Compound & Space group & Functional & Result \\
\hline
TaNb4Si3 & I4/mcm, #140 & r2SCAN & states at the Fermi level per eV per atom of its element (Ta 5d) 0.39; states at the Fermi level per eV per atom of its element (Nb 4d) 0.61; states at the Fermi level per eV per atom of its element (Si 3p) 0.11 \\
CaInBi4 & Cmcm, #63 & r²SCAN+rVV10 & states at the Fermi level per eV per atom of its element (Ca 3d) 0.37; states at the Fermi level per eV per atom of its element (In 5s) 0.11; states at the Fermi level per eV per atom of its element (In 5p) 0.39; states at the Fermi level per eV per atom of its element (Bi 6s) 0.045; states at the Fermi level per eV per atom of its element (Bi 6p) 0.55 \\